First-principles data

Formula  Symmetry  System  Functional  Computed E_g [eV]
Ta2Ni3Zn  P63/mmc  (10-10) surface, 12.6 Å film  HSE06  0.00